Formula; Space group; Case; Method; Remark; Result
(110)-oriented HfS surface; I4_1md, tetragonal; slab thickness = 3.6 Å; DFT-PBEsol; doubtful; work function φ 3.29 eV
ScZn2Ge; P4/mmm, tetragonal; neutral H interstitial, vs. pure elements, 32 atoms/cell; DFT (LDA); doubtful: it includes the strain energy of another functional's geometry; defect formation enthalpy ΔHf -0.12 eV
(100)-oriented HgZnSe2 surface; Pna2_1, orthorhombic; slab thickness = 14.3 Å; PBEsol+D3(BJ); doubtful: it includes the strain energy of another functional's geometry; surface energy γ 0.47 J/m^2
In3Al2P2As3; Imm2; neutral As interstitial, 30-atom cell, from the pure elements; WC; doubtful: it includes the strain energy of another functional's geometry; defect formation enthalpy ΔHf 2.83 eV
Ba3Ti2PbO9; P-3m1, trigonal; neutral Pb antisite on the Ti site, vs. pure elements, 30 atoms/cell; AM05; doubtful: it includes the strain energy of another functional's geometry; defect formation enthalpy ΔHf 7.61 eV
(10-10)-oriented HfMn2 surface; P6_3/mmc, hexagonal; slab thickness = 4.2 Å; DFT-PBEsol; -; surface energy γ 2.82 J/m^2
(010)-oriented Ag2CdGeSe3Te surface; Cm, monoclinic; slab thickness = 4.2 Å; DFT-r2SCAN; -; surface energy γ 0.41 J/m^2
ZrRh3Zn2; P-3m1, trigonal; Nb substituting for Zr, substitution level 1/6; DFT-r2SCAN; -; substitutional energy 0.79 eV
CaGe2P2; R-3m; neutral Ge interstitial, 35-atom cell, from the pure elements; rVV10; -; defect formation enthalpy ΔHf 2.89 eV
ScAgCr2O8; I-4m2; Nb substituting for Cr (site 2 of 2), 1 in 6; PBEsol+U; -; "net spin magnetic moment per cell 0.999 μB; largest atomic spin magnetic moment 0.255 μB"
InAl2Sb3; Pm; neutral In vacancy (site 1 of 2), 24-atom cell, from the pure elements; PET-OMat-S+D3(BJ) (machine-learned potential); -; defect formation enthalpy ΔHf 2.22 eV
(100)-oriented LaAgO surface; P4/nmm, tetragonal; slab thickness = 6.0 Å; HISS+SOC; -; calculated smallest valence-to-conduction band gap at the same k-point 0.182 eV
Ba2Au3Cu; Fmmm, orthorhombic; neutral Cu antisite on the Au site (site 1 of 2), vs. pure elements, 36 atoms/cell; DFT-HSE06; doubtful: it includes the strain energy of another functional's geometry; defect formation enthalpy ΔHf 0.96 eV
In4GaAl3P8; Pm, monoclinic; B substituting for Al (site 3 of 3), substitution level 1/6; HISS; -; "calculated widest gap in the density of states around EF 1.720 eV; calculated HOMO-LUMO gap 1.720 eV"
Ti3Ni; Pm-3n, cubic; Zn substituting for Ni, substitution level 1/8; DFT-PBEsol; -; substitutional energy 0.26 eV
(110)-oriented TiV2Ir surface; F-43m, cubic; slab thickness = 8.5 Å; DFT-PBEsol; -; surface energy γ 2.88 J/m^2